tetragonal CaAg₂GaS₄ (I4̄2m) | DFT (PBEsol) | atomic volume: 20.1 Å3/atom
rhombohedral GaAlB₂N₄ (R3m), at 9 GPa | PET-OMAD-S (machine-learned potential) | isotropic average of the lattice thermal conductivity tensor at 300 K: 60.03 W/(m K) | κL perpendicular to c at 300 K: 76.83 W/(m K) | mean phonon thermal conductivity κph at 300 K, excluding phonon-isotope scattering: 63.72 W/(m K)
tetragonal Zr₂WIn (P4/mmm) | HISS | theoretical bandgap: 0.00 eV
AgNO3 (R-3c), +3% shear strain between [0001] and [11-20] | HSE06 hybrid DFT | theoretical bandgap: 3.35 eV
monoclinic Lu₂S₃ (C2/c) | HISS+SOC | theoretical Eg (direct): 3.130 eV
monoclinic In₃GaSeS₃ (Pm), -1% biaxial strain in the (001) plane | WC | theoretical bandgap: 1.64 eV
hexagonal Ti₄CdC₂P (P6̄m2) | HSE06 hybrid DFT | density of states within about 0.2 eV of the Fermi energy: 0.427 states/eV per atom
orthorhombic MgCuZn₂O₄ (Pmm2) | r2SCAN-L (remark: doubtful) | directionally averaged hole effective mass (harmonic mean): 2.887 m0